Calculated properties

| Crystal | System | Functional | Remark | ¹⁷O quadrupolar coupling constant C_Q [MHz] | Electric field gradient asymmetry parameter |
|---|---|---|---|---|---|
| amorphous ternary oxide containing indium and gallium in a mole ratio of 1 to 2 | O atom (bonded to 3 Ga; 2.71 Å from the defect) at an O vacancy holding one H (charge +1; as H on metal; the missing O was bonded to 2 In and 2 Ga; nearest metals Ga at 1.9 Å, In at 2.1 Å, In at 2.3 Å, Ga at 2.5 Å and Ga at 3.7 Å) | r2SCAN | such values missed their lab check; a learned potential made the glass; the structure isn't a minimum in HSE06 | 4.96 | 0.38 |
| amorphous ternary oxide containing indium and gallium in a mole ratio of 2 to 1 | O atom (bonded to 2 In and 1 Ga; to 3 In and 1 Ga without the defect; 1.78 Å from the defect) at an O vacancy (charge +2; the missing O was bonded to 2 In and 1 Ga; nearest metals Ga at 2.0 Å, In at 2.3 Å, In at 2.5 Å, Ga at 2.7 Å and In at 3.0 Å) | r2SCAN | such values missed their lab check; a learned potential made the glass | 4.83 | 0.32 |